| Formula | Case | Method | Remark | std. dev. over sites, vertical level vs. VBM, +3 → +2 [eV] |
|---|---|---|---|---|
| amorphous lanthanum-aluminum-oxygen (20 at.% La, 20 at.% Al and 60 at.% O) | substitutional Se on the Al site | hybrid DFT (HSE06) | this method missed its lab check; a learned potential made the glass; only 3 of 6 sites gave a value | 0.10 |